Computed values

Ca2Cu4AuAs3 in P-4m2 | r2SCAN | g(E$_F$) 0.32 per eV per atom
Zr2Pd4Al3 in C2/m | r2SCAN | n(Zr 4d) per atom summed over filled states 2.9 | mean energy of the filled zirconium 4d states measured from the Fermi level -2.66 eV | n(Pd 4d) per atom summed over filled states 9.2 | mean energy of the filled palladium 4d states measured from the Fermi level -3.84 eV | n(Al 3p) per atom summed over filled states 2.3 | mean energy of the filled aluminum 3p states measured from the Fermi level -3.20 eV
Sc$_3$CS$_2$ in Immm | r2SCAN | computed bandgap 0.00 eV
Mg$_4$MnN$_4$ in P$\bar{1}$ | r²SCAN + SOC | MAE/V 0.33 MJ/m³ | MAE 0.21 meV per magnetic atom
Rb$_2$TlRhCl$_6$ in Fm$\bar{3}$m | r²SCAN+rVV10 | computed bandgap 1.86 eV
Ba$_2$PtSi in Amm2 | HSE06 | computed bandgap 0.00 eV
Tl2AgVBr6 in P-1 | r²SCAN+U+rVV10 shifted to the HSE06 gap | refractive index n for 589 nm light polarised at 61° to the c axis 2.32 | refractive index n for 589 nm light polarised at 31° to the c axis 2.35 | RI at 589 nm (vibration direction 39° from a) 2.39
GaRhO$_3$ in Cmc2$_1$ | r²SCAN+rVV10 | rigidity modulus 66.5 GPa | Young's modulus 167 GPa | Poisson's ratio 0.26 | ρ 6.86 g/cm3 | incompressibility K 90.6 GPa | universal anisotropy index (5G_V/G$_R$ + K$_V$/K$_R$ − 6) 1.3
C$_{18}$H$_{48}$Ge$_5$ in R3 | r²SCAN+rVV10 | mean Bader basin volume V$_{Bader}$ of Ge 16.5 Å³ | mean Bader basin volume V$_{Bader}$ of C 11.3 Å³ | mean Bader basin volume V$_{Bader}$ of H 7.3 Å³
C3H2F3N in P212121 | r²SCAN+rVV10 | m$_e$* along c 1.2 mₑ | effective mass of electrons along the crystallographic b axis 13 mₑ | effective mass of electrons along the crystallographic a axis 14 mₑ
K$_8$OBr$_3$Cl$_3$ in R$\bar{3}$m | r²SCAN+rVV10 | E above hull 22 meV per atom | energy of cohesion 3.17 eV atom⁻¹ | ρ 2.21 g/cm3
Hf$_3$Ni$_2$Cu$_4$ in P$\bar{6}$2m | r2SCAN | magnitude of C$_Q$(Ni) 23.0 MHz | frequency of the uppermost Ni NQR line 11.5 MHz
Sr(SeH)Br in C2/m | r²SCAN+rVV10 | E above hull 67 meV per atom | energy of cohesion 3.56 eV atom⁻¹ | ρ 3.52 g/cm3
Sc$_3$In$_2$Ga in P4/mmm | r2SCAN | EFG tensor eigenvalue V$_{zz}$ for In -12.6 ×10²¹ V/m² | electric field gradient asymmetry η at the indium nucleus 0.00 | magnitude of C$_Q$(In) 236 MHz | frequency of the uppermost In NQR line 39.3 MHz | EFG tensor eigenvalue V$_{zz}$ for Ga -8.98 ×10²¹ V/m² | electric field gradient asymmetry η at the gallium nucleus 0.00
NaRaIrH$_6$ in F$\bar{4}$3m | r²SCAN shifted to the HSE06 gap | n(0) 1.89 | optical permittivity ε$_{opt}$ 3.56 | 589 nm refractive index 1.93 | Abbe's number 30 | threshold energy for direct absorption of 1 per micrometer 4.86 eV | computed absorption onset energy minus bandgap 0.34 eV
Sr$_3$Fe$_2$GeO$_9$ in P$\bar{3}$m1 | r²SCAN+U | shortest Ge–O bond length 1.89 angstrom | shortest Fe–O bond length 1.93 angstrom | shortest Sr–O bond length 2.71 angstrom
FeCoB$_2$ in Pmn2$_1$ | r²SCAN + SOC | spin contribution to the magnetization 0.49 T
ZrNb3 in Cmcm | r2SCAN | unscreened plasma energy of the conduction electrons 5.41 eV | minimum principal-axis bare plasma energy ħω_p,min 5.28 eV | lowest plasmon energy ħω_pl 12.57 eV | negative of the ratio of the real to the imaginary part of the permittivity at 633 nm 0.50 | fraction of incident sunlight absorbed by an opaque specimen 31 % | T$_{vis}$ of a 10 nm film 27 %
Rb$_3$InNp$_3$S$_8$ in R$\bar{3}$m | r²SCAN+rVV10 | shortest In–S bond length 2.70 angstrom | shortest Np–S bond length 2.78 angstrom | shortest Rb–S bond length 3.32 angstrom
Mg3Ga3Al in C2/m | r2SCAN | Ga 4s PDOS at E$_F$ (states/eV/Ga atom) 0.058 | Ga 4p PDOS at E$_F$ (states/eV/Ga atom) 0.39 | Al 3p PDOS at E$_F$ (states/eV/Al atom) 0.19
Mg$_2$NiCu$_4$Zn in P4/mmm | r2SCAN | Im ε$_{inter}$ at ħω = 3 eV 9.1 | Im ε$_{inter}$ at ħω = 5 eV 5.4
La$_2$RuN$_3$ in Immm | r2SCAN | shortest Ru–N bond length 1.94 angstrom | shortest La–N bond length 2.49 angstrom
LiV$_2$I$_6$ in C2 | r²SCAN+U+rVV10 | EFG tensor eigenvalue V$_{zz}$ for Li 0.00 ×10²¹ V/m²
La$_4$YTe$_7$ in Cm | r²SCAN+rVV10 | EFG tensor eigenvalue V$_{zz}$ for Y -0.32 ×10²¹ V/m² | electric field gradient asymmetry η at the yttrium nucleus 0.42
Zr$_2$RuAu in P4/mmm | r2SCAN | bulk modulus 162 GPa
Ca3Au8Bi in P3m1 | r2SCAN | rigidity modulus 20.5 GPa | Young's modulus 57.2 GPa | Poisson's ratio 0.40 | ρ 12.4 g/cm3 | incompressibility K 91.4 GPa | universal anisotropy index (5G_V/G$_R$ + K$_V$/K$_R$ − 6) 1.5
Sr$_2$CaIn$_2$As$_4$ in C2/m | r²SCAN + SOC | VB spin splitting 0.00 meV | α (VB spin splitting) 0.00 eV Å | spin-orbit-induced spin splitting in the conduction band 0.00 meV | spin-splitting strength α in the conduction band 0.00 eV Å
Sc$_4$Ni$_2$PdZn in R$\bar{3}$m | r2SCAN | unscreened plasma energy of the conduction electrons 4.94 eV | minimum principal-axis bare plasma energy ħω_p,min 4.57 eV | lowest plasmon energy ħω_pl 13.17 eV | fraction of incident sunlight absorbed by an opaque specimen 42 % | T$_{vis}$ of a 10 nm film 41 % | spectral width of the hyperbolic regime 0.00 eV
monoclinic As$_2$Se$_3$ | r²SCAN+rVV10 | in-plane electron effective mass 1.2 mₑ | electron DOS effective mass 2.8 mₑ | effective density of states in the conduction band at room temperature 1.2e+20 per cm³ | splitting between the lowest and second-lowest conduction bands 0.00 eV | hole mass 0.79 mₑ | in-plane m$_h$* 0.66 mₑ
PtZnSi in Pnma | r2SCAN | mean Bader basin volume V$_{Bader}$ of Pt 21.6 Å³ | mean Bader basin volume V$_{Bader}$ of Zn 11.7 Å³ | mean Bader basin volume V$_{Bader}$ of Si 11.2 Å³
Sr$_2$RuRhGe$_2$ in P$\bar{4}$m2 | r2SCAN | EFG tensor eigenvalue V$_{zz}$ for Sr -1.24 ×10²¹ V/m² | electric field gradient asymmetry η at the strontium nucleus 0.14 | magnitude of C$_Q$(Sr) 9.16 MHz | frequency of the uppermost Sr NQR line 1.52 MHz | EFG tensor eigenvalue V$_{zz}$ for Ru 1.89 ×10²¹ V/m² | electric field gradient asymmetry η at the ruthenium nucleus 0.00
Rb2LaYS4 in P2/m | HSE06 | computed smallest direct gap 3.31 eV | computed band gap in the presence of spin-orbit coupling 3.28 eV